DFT results

Zn-precovered Mo(110) (14.3 Zn per nm²) with adsorbed MoOCl4, simulation cell of 1.12 nm² in the surface plane by r2SCAN+rVV10//rev-vdW-DF2 (remark: the same calculation in rev-vdW-DF2 missed its lab check on clean surfaces) → adsorption energy (negative if bound) -3.18 eV
Al(acac)Cl2 adsorbed on Al/Rh-terminated RhAl(110), acac: acetylacetonate by optB88-vdW//rev-vdW-DF2 (remark: the same calculation in rev-vdW-DF2 missed its lab check) → adsorption energy (negative if bound) -1.65 eV, formation energy (against Al(s), CH4(g), H2O(g), HCl(g) and H2(g)) -0.98 eV
cyclo[CH2CH2CH2CH2CH2CH2](ads) on TiSi(210) (Si-terminated, axis convention b < c < a) by rev-vdW-DF2 (remark: this method missed its lab check) → adsorption energy (negative if bound) -0.60 eV, formation energy (against CH4(g) and H2(g)) 3.21 eV
OH adsorbed on amorphous InGaZnO4 with 6.9 OH per nm², molecularly adsorbed at 0.86 per nm² by rev-vdW-DF2//r2SCAN+rVV10 (remark: not checked against measurements; one small patch, and a learned potential made the glass; the surface is metastable, as it has a lower form) → adsorption energy (negative if bound) -1.61 eV
HF/a-SiO2 with 4.1 surface OH groups per nm², molecularly adsorbed at 0.69 per nm² by CCSD(T)-corrected RPA+rSE//r2SCAN+rVV10 (remark: not checked against measurements; one small patch, and a learned potential made the glass; the surface is metastable, as it has a lower form) → adsorption energy (negative if bound) -0.63 eV
SiCl2 adsorbed on the clean Ir(111) surface, molecularly adsorbed at 0.98 per nm² by r2SCAN+rVV10 (remark: this method missed its lab check; a lower site may have been missed; at best metastable, as a reacted form is lower in r2SCAN+rVV10) → adsorption energy (negative if bound) -3.99 eV
H2S adsorbed on GaAs(100)-(2×2), ending in As dimers with one H each, molecularly adsorbed at 0.78 per nm² by r2SCAN+rVV10 (remark: not checked against measurements) → adsorption energy (negative if bound) -0.31 eV
AlMe2Cl adsorbed on bare α-Al2O3(1-102), molecularly adsorbed at 0.82 per nm² by HSE06-D3//r2SCAN+rVV10 (remark: not checked against measurements; counts from the monomer, though the vapour can be largely dimers) → adsorption energy (negative if bound) -3.26 eV
HF on the fluorinated rutile GeO2(110) surface carrying 5.6 terminal and 5.6 bridging F atoms per nm², molecularly adsorbed at 0.93 per nm² by rev-vdW-DF2//r2SCAN+rVV10 (remark: not checked against measurements; depends on the slab's thickness) → adsorption energy (negative if bound) -0.26 eV
TiBr4 on Ti-covered, Si-terminated TiSi2(111) (C54 phase, Ti coverage 17.6 nm⁻²), simulation cell of 1.36 nm² in the surface plane by RPBE//rev-vdW-DF2 (remark: the same calculation in rev-vdW-DF2 missed its lab check on clean surfaces; the program warned about an electronic state; it may split as it lands) → adsorption energy (negative if bound) -4.17 eV
CHF3 adsorbed on hydroxylated m-HfO2(-111), 2.3 terminal + 2.3 bridging OH nm⁻², molecularly adsorbed at 0.76 per nm² by ωB97M-V//r2SCAN+rVV10 (remark: not checked against measurements) → adsorption energy (negative if bound) -0.68 eV
WF6 adsorbate on OH/NH-terminated β-Si3N4(0001) (6.0 OH nm⁻², 6.0 NH nm⁻²), molecularly adsorbed at 0.67 per nm² by rev-vdW-DF2//r2SCAN+rVV10 (remark: not checked against measurements; the surface is metastable, as it has a lower form; a bond of the surface opens) → adsorption energy (negative if bound) -0.37 eV